{"formula": "Zr2Ni2Cu", "sg": "Immm", "xc": "r²SCAN", "hyperbolic window width [eV]": 0.00, "average imaginary part of the interband relative permittivity (800–2500 nm)": 41}